DFT-HSE06 gives Tl2BeSnTe4 (I-42m) a calculated least direct gap of 1.05 eV and a density of 6.87 g/cm³.
r2SCAN+U+rVV10 gives VOF2 (Ima2) a calculated least direct gap of 1.94 eV.
DFT-HSE06 predicts that RaCuScSe₃ (Cmcm, no. 63) has a calculated least direct gap of 1.78 eV, a density of 6.32 g/cm³ and an energy above competing phases of -58 meV/atom.
DFT-HSE06 predicts that Na₂ThTeO₆ (P4₂, no. 77) has a calculated least direct gap of 4.92 eV.
DFT-PBE gives Rb2NaAgTe2 (Pccm) a calculated least direct gap of 1.29 eV.
DFT-HSE06 predicts that Ag3F2 (R-3) has a calculated least direct gap of 2.66 eV, a density of 6.93 g/cm³ and an energy above competing phases of 23 meV/atom.
DFT-HSE06 predicts that LiYZrO₄ (P2/c, no. 13) has a calculated least direct gap of 6.26 eV.
DFT-HSE06 gives Mg2As2O7 (Cm) a calculated least direct gap of 2.81 eV.